Computed values

At the r²SCAN+D3(BJ) level, an ultrathin sheet of CuO4S [P21/m] (1 layer) (remark: not the ground state) shows a cleavage energy Ecl of 0.27 J/m^2.
At the r²SCAN+SOC level, a (101) slab of CuGaHf4 [P4/mcc] (6.1 Å film) shows an average DOS within approximately ±0.2 eV of the Fermi level of 1.020 states/eV per atom.
According to DFT (PBEsol), Mg_Tl in Pd3Se4Tl2 [Fmmm] (1 in 8) has a substitutional energy of 0.09 eV.
At the r2SCAN meta-GGA level, B4Cr3 [Immm] shows an average DOS within approximately ±0.4 eV of the Fermi level of 0.618 states/eV per atom.
According to HSE06 hybrid DFT, a (110) slab of Ag2Ca8Rh [C2/m] (10.0 Å film) has a work function Φ of 2.70 eV.
At the HSE06 hybrid DFT level, V_Ag^0 in Ag2IrZn5 [C2/m] (32-atom cell) shows an average DOS within approximately ±0.4 eV of the Fermi level of 0.249 states/eV per atom.
According to r2SCAN meta-GGA, a neutral F interstitial in CdSbO3 [R3] (30-atom cell) has a maximum host-atom displacement of 0.392 Å.
According to DFT (PBEsol), a (001) slab of AgSe2Y [P212121] (6.8 Å film) has a γ_surf of 0.47 J/m^2.
At the r2SCAN meta-GGA level, CSi4Sn3 [Cm] shows a largest normal-mode wavenumber at the simulation cell's Brillouin-zone center of 789.5 cm⁻¹.
At the HISS level, Mo4Sc3 [I4/mmm] shows a computed band gap of 0.00 eV.
According to HSE06 hybrid DFT, IrSiTe [P21/c] has an a-axis length of 6.308 Å, a unit-cell edge length b of 6.259 Å, a unit-cell parameter c of 6.331 Å, a calculated density of 10.10 g/cm³, a mean nearest-neighbour distance of 2.454 Å and a β (conventional cell) of 113.8 °.
At the r²SCAN+rVV10 level, a sheet of TiMoSeTe3 [C2/m] (1 layer) shows a cleavage energy Ecl of 0.41 J/m^2.